- (H3O)Mn7FeO16 (space group P1): r2SCAN+U highest magnetic moment on any atom 3.89 Bohr magnetons, μ0M 0.00 T, energy of the lowest non-ferromagnetic order relative to the ferromagnetic state -28 meV per magnetic atom
- germanium oxide (GeO2) (space group C2/c): r2SCAN magnetization M 0.00 μB/atom
- (110) Ba2GaN2 surface (space group I4/mmm): r2SCAN+rVV10 (remark: perhaps lowered by a distortion) γ_surf 0.51 J/m²
- Mg2VO3 (space group P-3m1): r2SCAN magnetization M 0.00 μB/atom
- (211) MoReO6 surface (space group Fm-3m): r2SCAN+U work function 6.53 eV
- YNi4Zn8 (space group I4/mmm): r2SCAN mean atomic volume 13.7 Å³/atom
- HgIn2Te4 (space group R3), temperature: 600, bands: hse06, carriers: holes, doping: 19: AMSET without the carriers' screening of phonons (r2SCAN's bands fitted to HSE06's, with spin-orbit coupling) p-type carrier mobility at 600 K computed with AMSET 10 cm² V⁻¹ s⁻¹, μh (AMSET, 600 K, second-best axis) 7 cm² V⁻¹ s⁻¹, POP share of the total hole scattering rate at 600 K (pure crystal) 92 %, intrinsic hole–polar-phonon scattering rate at 600 K 188.1 per ps, hole mobility at p = 10¹⁹ cm⁻³ and 600 K (AMSET) 9 cm² V⁻¹ s⁻¹, hole conductivity σp from AMSET (10¹⁹ holes/cm³, 600 K) 14 S/cm
- MgAl2SnSb4 (space group I-4), temperature: 600, bands: hse06, carriers: electrons, doping: 19: perturbation theory (r2SCAN) high-frequency dielectric constant ε∞ used in the AMSET calculation 11.7